SnGeSeTe (#160), (11-20) surface plane, 8.4 Å thick film by LAK (remark: doubtful: it includes the strain energy of another functional's geometry) -> surface energy γ 0.2 J m⁻²
Ta6WC7 (#12), (1 0 0) surface plane, 9.8 Å thick film by r²SCAN -> surface energy γ 2.2 J m⁻²
MgSnZn2O4 (#8), (0 1 0) surface plane, 8.4 Å thick film by r²SCAN -> surface energy γ 0.5 J m⁻²
ZrAg2 (I4/mmm), (100) surface, 5.3 Å film by MEAM (force field) -> surface energy γ 1.6 J m⁻²
CdSnZn2Te4 (#82), (1 0 0) surface plane, 16.3 Å thick film by PET-OMat-S (machine-learned potential) -> surface energy γ 0.2 J m⁻²
IrSb2 (#14), (0 0 1) surface plane, 6.1 Å thick film by SCAN (remark: doubtful: it includes the strain energy of another functional's geometry) -> surface energy γ 1.0 J m⁻²
Tl2ZnSiTe4 (#121), (1 0 0) surface plane, 4.2 Å thick film by PBEsol -> surface energy γ 0.2 J m⁻²
SrInSn4 (#71), (0 1 0) surface plane, 14.0 Å thick film by PBEsol -> surface energy γ 0.7 J m⁻²